Computed values

With ωB97M-V with measured sublimation enthalpies, we obtain for the reaction MoI$_4$(g) + 4/3 BH$_3$(g) → Mo(s) + 4/3 BI$_3$(g) + 2 H$_2$(g) (remark: this method missed its lab check) a Δ$_r$H(298 K) of -2.25 eV.

With HSE06 on r2SCAN geometries (VASP), we obtain for As-site Sb at the (111) ISF in InAs (No. 216) (in the q = 0 charge state) (remark: not checked against measurements) a ΔE$_{seg}$ (site adjacent to the fault plane, nearest position, negative = segregation favored) of -0.005 eV.

With transition-state theory on r2SCAN+rVV10, we obtain for HfCl4 adsorbed on a full inhibitor layer of acetylacetone (enol) (bound by Hacac + NH2* → C5H7O2* + NH3; 3.4 per nm²) on amorphous Si3N4 with 4.3 NH2 and 4.3 NH per nm² (1.16 nm² cell, gas at 10 Pa) (remark: not checked against measurements; one patch of a glass that a learned potential made; the slab has a lower form; with estimated vibrations) a log10 of the equilibrium fractional coverage of the molecular (non-dissociated) precursor state at 250 °C, ignoring its reactions of -0.6.

Calculations on HfO$_2$ + 25 at.% Sn (cation basis), orthorhombic Pbca, antipolar (zero stress, one Hf$_{24}$Sn$_8$O$_{64}$ special quasirandom structure (SQS)) with HSE06 on r2SCAN+rVV10 geometries (remark: not checked against measurements) yield a ΔE relative to the polar Pca2_1 phase of 2.4 meV per formula unit.

Calculations on P on O's site in InGaZnO4 (P2/m) (with its cations ordered, on the O site with 2 Ga + 2 Zn neighbours at a mean 2.03 Å, net spin 1 μB at charge +2 and 0 μB at charge +1) with HSE06 (remark: one charge is never the lowest (negative U)) yield a mass-weighted displacement ΔQ between charge states +2 and +1 of 3.18 amu^½ Å and a largest atomic displacement between the +2 and +1 charge states of 0.14 Å.

Calculations on 1.56 at.% C-substituted Ge (Fd-3m, impurity density 6.8×10²⁰ cm⁻³) (periodically doped with neutral impurities, r2SCAN cell parameters from before doping, excluding SOC, CB edge read at the L point) with TASK on r2SCAN geometries (remark: not checked against measurements) yield a ΔE$_{VBM}$ (doped minus undoped, host cores aligned) of -0.020 eV, an unfolded spectral weight of the valence band maximum of 97 %, a carbon character of the valence band edge of 1.2 %, a CBM shift upon doping, with host-core alignment of -0.105 eV, a remaining spectral weight at the bottom of the conduction band of 93 % and a C contribution to the conduction band minimum of 1.3 %.

Calculations on a free-standing (011) film of 8 cation layers cut from polar orthorhombic (Pca21) Hf0.5Zr0.5O2 (polar axis c, Hf and Zr in alternate planes, at -3% biaxial strain, with 1 × (OH⁻ added on the positive face and H⁺ added on the negative face) per 35 Å² cell) with one-shot HSE06 on r2SCAN+rVV10 orbitals and geometries (remark: not checked against measurements; sensitive to the arrangement of H; the k-mesh can miss a band edge) yield an ionization potential of the positively poled surface of 7.47 eV, an E$_{vac}$ − E$_{VBM}$ at the negative polar surface of 6.57 eV, an electron affinity (EA) on the face with positive polarisation charge of 2.31 eV, an electron affinity (negative polarization face) of 1.40 eV and a calculated VBM–CBM gap (counting any surface states) of 5.2 eV.

Calculations on an O atom (bonded to 1 In and 3 Zn; 3.90 Å from the defect) at interstitial H (charge +1; as a hydroxyl; nearest metals Zn at 2.4 Å, Zn at 2.5 Å, Zn at 2.6 Å, In at 2.7 Å and Zn at 2.8 Å) in a-In-Zn-O (cation ratio In:Zn = 1:3) with r2SCAN (remark: not checked against measurements; a learned potential made the glass; includes a lasting rearrangement of the glass; without the cell's charged background, about 0.2 eV higher per unit of positive charge; with the core hole its sign may differ) yield an initial-state O 1s binding energy relative to the average for oxygen in the defect-free film of 0.25 eV and an initial-state ΔBE(O 1s) vs. the same atom without the defect of -0.04 eV.

With r2SCAN, we obtain for interstitial H in amorphous In-Zn-O with an In/Zn atomic ratio of 5/1 (q = +1, hydroxyl site: O coordinated by In (2.26 Å), In (2.32 Å), In (2.41 Å), next O 1.88 Å away from H) (remark: a learned potential made the glass; this method's wavenumbers just missed their lab check) an O-H stretching vibration wavenumber without anharmonic correction of 3282 cm⁻¹, a R_O-H of 0.990 Å and a Bader charge of the hydrogen atom of 0.61 e.

Calculations on an In atom (neighbours O at 2.07, 2.08, 2.36, 2.39 and 2.39 Å; nearest metal Ga at 3.05 Å; 2.01 Å from the defect) at an O vacancy (charge +1; the missing O was bonded to 1 In and 2 Ga; nearest metals Ga at 1.7 Å, In at 2.0 Å, Ga at 2.4 Å, Zn at 2.7 Å and Ga at 3.6 Å) in amorphous indium gallium zinc oxide with an atomic ratio of In:Ga:Zn = 1:2:1 with r2SCAN (remark: not checked against measurements; a learned potential made the glass; this method's Ga and In couplings were 30 to 70% too small in two measured radicals; the isotropic part lacks core polarization; this form is never the stable one in HSE06) yield an isotropic hyperfine constant A$_{iso}$ of ¹¹⁵In of 1204 MHz, a ¹¹⁵In A-tensor principal value (smallest by absolute value) of 1154 MHz, an intermediate-magnitude principal value of the ¹¹⁵In hyperfine tensor of 1159 MHz and a principal value of A(¹¹⁵In) with the largest magnitude of 1299 MHz.

With harmonic transition-state theory on RPBE//rev-vdW-DF2, we obtain for the reaction RuO(PhEt)* → Ru(PhEt)* + O* on Ru(0001) (PhEt: ethylbenzene) a log10 of the forward rate coefficient in s⁻¹ at 200 °C of 10.9, a log10 of the forward rate coefficient in s⁻¹ at 300 °C of 11.2, a log10 of the forward rate coefficient in s⁻¹ at 400 °C of 11.5 and a log10(k$_{rev}$/s⁻¹) at 300 °C, per site at unit coverages of 6.5.

Calculations on wurtzite-type AlN with lanthanum on 16.7% of the cation sites, segregated to every second (0001) plane (monodomain state, Al$_{40}$La$_8$N$_{48}$ cell at its equilibrium lattice parameters) with r2SCAN+rVV10 (remark: not checked against measurements) yield an e33 of 1.11 C m⁻², an e31 of -0.48 C m⁻², an e15 of -0.57 C m⁻² and a thin-film piezoelectric stress constant e31,f (clamped) of -0.83 C m⁻².

With r2SCAN, we obtain for a Si dangling bond (backed by three Si, a model of the Pb1 centre) near the interface of Si$_4$O$_5$N$_2$ on Si(001) (1.0 Å into the Si from interface 2, total charge +1, reaction: Si-H → bare Si + H in a nearby bond) (remark: one path at one site in one model; the products have a lower arrangement; the same calculation in HSE06 missed its lab check) an E$_a$,rev of 0.18 eV.

Calculations on a neutral Ge atom on Si's site in clean Si(001)-2×1, calculated in a cell of four dimers (periodic cell with a 1.18 nm² cross section) with r2SCAN+rVV10 yield a mean length of the Ge atom's bonds to the host (in the top atomic layer) of 2.46 Å, a mean length of the Ge atom's bonds to the host (in the second atomic layer) of 2.42 Å, a mean length of the Ge atom's bonds to the host (in the third atomic layer (between the dimer rows)) of 2.42 Å, a mean length of the Ge atom's bonds to the host (in the third atomic layer (under a dimer row)) of 2.41 Å, a mean length of the Ge atom's bonds to the host (in the fourth atomic layer (between the dimer rows)) of 2.42 Å and a mean length of the Ge atom's bonds to the host (in the fourth atomic layer (under a dimer row)) of 2.38 Å.

Calculations on a free-standing (110) film of 7 cation layers cut from tetragonal (P42/nmc) ZrO2 (indexed on a 3.6 × 3.6 × 5.2 Å cell, bare) with r2SCAN+rVV10 (remark: not checked against measurements; it may have no barrier to the lower form; only metastable; the k-mesh can miss a band edge) yield an electron affinity from the bulk CBM, averaged over both surfaces of 3.52 eV.

With ωB97X-D3(BJ), we obtain for the reactant complex of the gas-phase protolysis AlCl3 + (CH3)3CNH2 → Al((CH3)3CNH)Cl2 + HCl (singlet) a d(H–Cl) for the bond formed by the reaction of 2.87 Å and a Mayer bond index of the H-Cl bond that the reaction creates of 0.00.